SiO₂/Si₃N₄, N atom (bonded to 3 Si at 1.71 to 1.77 Å; 1.7 Å from the defect's centre; 5.0 Å into the amorphous Si3N4 from the interface) at a Si dangling bond (backed by three N) (charge +1; 6.4 Å into the amorphous Si3N4 from the interface) in a stack by PBEsol ΔSCF on HSE06 geometries (remark: atoms' shifts narrowly missed their lab check; one small model of the interface) -> N 1s binding energy shift with respect to the same atom without the defect 0.80 eV, N 1s core-level shift in the initial-state approximation, with respect to the same atom in the absence of the defect 0.76 eV, final-state contribution to the N 1s core-level shift relative to the same atom without the defect 0.04 eV